Calculated properties

Compound	Space group	Theory	Result
ZrNiAl	No. 189	r²SCAN	unscreened plasma energy of free electrons 2.85 eV; least unscreened plasma energy over polarisations 1.14 eV; lowest plasmon 16.43 eV; sunlight absorbed by an opaque piece 42 %; daylight through a 10 nm film 17 %; width of hyperbolic range 0.29 eV
Sc3CoAl3Si2	P-62m	r²SCAN	unscreened plasma energy of free electrons 2.89 eV; least unscreened plasma energy over polarisations 2.80 eV; lowest plasmon 16.31 eV; sunlight absorbed by an opaque piece 49 %; daylight through a 10 nm film 20 %; width of hyperbolic range 0.00 eV
Ag2Au5Ge2	No. 2	r²SCAN	unscreened plasma energy of free electrons 4.66 eV; least unscreened plasma energy over polarisations 3.57 eV; plasmonic quality −ε1/ε2 at 633 nm 0.65; sunlight absorbed by an opaque piece 30 %; daylight through a 10 nm film 21 %; width of hyperbolic range 0.00 eV
TiTaB	No. 63	r²SCAN	unscreened plasma energy of free electrons 5.43 eV; least unscreened plasma energy over polarisations 3.44 eV; lowest plasmon 21.29 eV; sunlight absorbed by an opaque piece 42 %; daylight through a 10 nm film 31 %; width of hyperbolic range 0.00 eV
CuInGa	P4/nmm	r²SCAN	unscreened plasma energy of free electrons 8.19 eV; least unscreened plasma energy over polarisations 8.00 eV; lowest plasmon 12.98 eV; plasmonic quality −ε1/ε2 at 633 nm 0.17; sunlight absorbed by an opaque piece 20 %; daylight through a 10 nm film 10 %
Y2IrAgGa4	No. 38	r²SCAN	unscreened plasma energy of free electrons 3.80 eV; least unscreened plasma energy over polarisations 3.10 eV; lowest plasmon 14.32 eV; sunlight absorbed by an opaque piece 46 %; daylight through a 10 nm film 26 %; width of hyperbolic range 0.00 eV
CaLaNi4Si2	No. 187	r²SCAN	unscreened plasma energy of free electrons 5.21 eV; least unscreened plasma energy over polarisations 1.96 eV; lowest plasmon 13.63 eV; plasmonic quality −ε1/ε2 at 633 nm 0.21; sunlight absorbed by an opaque piece 40 %; daylight through a 10 nm film 36 %
Pd2AuSb	No. 225	r²SCAN	unscreened plasma energy of free electrons 6.50 eV; lowest plasmon 11.64 eV; sunlight absorbed by an opaque piece 37 %; daylight through a 10 nm film 23 %; mean interband ε2 from 800 to 2500 nm 21